[PBEsol] Cd4SSe2Te (I-4, #82): harmonic mean of the directional hole effective masses = 0.155 m₀, G_Hill = 15.36 GPa, isotropic Young's modulus in the Voigt–Reuss–Hill (VRH) scheme = 41.88 GPa, c11 = 63.15 GPa, c12 = 45.07 GPa, c13 = 44.98 GPa
[SCAN] CsNa2As (Fm-3m, #225): electron band mass = 0.12 m₀
[PBEsol+DMFT] Mn3FeAl4 (P4/mmm, #123), under biaxial strain of +3% in the (110) plane: largest persistent d-electron local moment in the paramagnet = 2.287 Bohr magnetons, largest instantaneous d-electron local moment = 2.777 Bohr magnetons
[r²SCAN] Fr2KScBr2Cl4 (I4/mmm): atomic volume = 34.9 A^3/atom
[rev-vdW-DF2] RhCu2Al3 (P-3m1, #164): atomic volume = 13.2 A^3/atom
[SevenNet-l3i5 (machine-learned potential)] Ca3GaN (Pm-3m, #221): longitudinal wave velocity of the polycrystalline aggregate = 5.838 km/s, transverse elastic wave velocity in the polycrystal = 3.441 km/s, θ_D from elastic constants = 398.4 K
[MS0] KZn4Sb3 (P4/mmm, #123): formation enthalpy = -0.13 eV atom⁻¹
[SevenNet-0 (machine-learned potential)] Li4Sr3SnGeN6 (Cm, #8): G_Hill = 37.50 GPa, isotropic Young's modulus in the Voigt–Reuss–Hill (VRH) scheme = 95.42 GPa, maximum phonon frequency at Γ (simulation cell) = 656.7 cm^-1, Poisson's ratio from the Hill-averaged bulk and shear moduli = 0.272, longitudinal wave velocity of the polycrystalline aggregate = 5.187 km/s, transverse elastic wave velocity in the polycrystal = 2.901 km/s
[LDA] PdGeS2Se (C2/m, #12): electron band mass = 0.36 m₀
[HISS] Sc2Se (I4/mmm, #139): N(E) within ~0.2 eV of E_F = 0.629 states/eV per atom
[HISS] ZrCuAl2 (P4/mmm): lowest zone-center optical phonon frequency (negative if imaginary) = 111.8 cm^-1
[LDA] GaAlBAs3 (Imm2, #44): lowest zone-center optical phonon frequency (negative if imaginary) = 79.77 cm^-1
[vdW-DF] Mg2Pd3Sb (P-3m1, #164), under biaxial strain of +2.4% in the (0001) plane: atomic volume = 18.6 A^3/atom
[WC] LaCu (Cmcm, #63): N(E) within ~0.2 eV of E_F = 0.925 states/eV per atom, mean Fermi velocity ⟨v_F⟩ = 2.845 10⁵ m/s
[PET-OMAD-S (machine-learned potential)] CsRbSe (P4/nmm) (remark: without LO-TO splitting): ω_max(Γ) = 115 cm^-1
[MGGAC] Li2InYSe4 (P2/m): harmonic mean of the directional hole effective masses = 0.646 m₀